First-principles data

| Formula | Case | Theory | Electronic DOS in a window of about ±0.2 eV centered on the Fermi energy [states/eV per atom] | Spin polarisation of the electronic states near the Fermi level [%] | Highest spin moment of any atom [Bohr magnetons] |
|---|---|---|---|---|---|
| Fe2Co | (001)-oriented slab, about 12 Å thick ({110} on the underlying cubic axes), with Mo for the outermost Fe | DFT-PBEsol | 1.157 | -41.13 | 2.533 |